Calculated properties

- interstitial O near the Al₂O₃–In₀.₅Ga₀.₅As(001) interface (As-terminated In₀.₅Ga₀.₅As), 0.4 Å into the In0.5Ga0.5As from interface 1, the upper As-terminated (001) face of In0.5Ga0.5As against Al2O3, bonded to 3 Al at charge 0, bonded to 3 Al at charge -2: TASK (remark: one site in one model; one charge is only metastable; the defect moves or rebonds away from this site; its depth differs with its charge; the same calculation in HSE06 missed its lab check) defect transition level (0/-1) above E_V of In₀.₅Ga₀.₅As -1.27 eV